Calculated properties

Na4CoO4 in P-1, neutral vacant Na site (Vac_Na) (site 3 of 4), 36-atom cell
functional: GGA-PBEsol
remark: not the ground state
total magnetization of the cell: 19 μB
highest spin magnetic moment among all atomic sites: 2.914 μB

Rb2CoI4 in P2_1/m, neutral vacant Rb site (Vac_Rb) (11-fold site), 28-atom cell
functional: LDA+U
total magnetization of the cell: 11 μB
highest spin magnetic moment among all atomic sites: 2.397 μB

BaHfV2O8 in P-3m1, N substituting for O (3-fold site), 12.5% N
functional: GGA-PBEsol
total magnetization of the cell: 1 μB
highest spin magnetic moment among all atomic sites: 0.513 μB

K2NaTlI4 in P2/m, neutral I vacancy (next to 3 K, 2 Na and 1 Tl), 32-atom cell
functional: GGA-PBEsol
total magnetization of the cell: 1 μB
highest spin magnetic moment among all atomic sites: 0.188 μB

cadmium tin diphosphide chalcopyrite, Ta substituting for Sn (Ta_Sn), 1 in 8
functional: TASK
total magnetization of the cell: 0.999 μB
highest spin magnetic moment among all atomic sites: 0.625 μB

La4MnOSe6 in P6_3mc, Sr substituting for La (Sr_La) (site 1 of 2), 1 in 8
functional: mTASK
total magnetization of the cell: 9 μB
highest spin magnetic moment among all atomic sites: 4.538 μB

K2CrOF5 in C2/c, neutral O vacancy, 36-atom cell
functional: r2SCAN+rVV10
total magnetization of the cell: 6 μB
highest spin magnetic moment among all atomic sites: 2.444 μB

vacancy-ordered double perovskite cesium hexachlorotellurate(IV), neutral antisite Te on the Cl sublattice (Te_Cl), 36-atom cell
functional: r²SCAN
total magnetization of the cell: 1 μB
highest spin magnetic moment among all atomic sites: 0.460 μB